Calculated properties

crystal & symmetry & method & formation energy [eV per atom] \\
\hline
FeNbSb & F4̄3m & revTPSS & -0.3 \\
CoFeSi & P3̄m1 & r2SCAN meta-GGA & -0.3 \\
AlCuSm & P6̄2m & r2SCAN meta-GGA & -0.4 \\
Y4CTe2 & C2/m & r²SCAN+rVV10 & -1.1 \\
K₅OBr₂ & P2₁/m & r²SCAN+rVV10 & -1.4 \\
NiYSb & F4̄3m & revTPSS & -0.9 \\
Y2Cr2Ni15 & R-3m & r2SCAN meta-GGA & -0.2 \\
Np₂Tl₃LiS₆ & C2/m & r²SCAN+rVV10 & -1.3 \\
NiFeCr₂ & Cmm2 & r2SCAN meta-GGA & 0.1 \\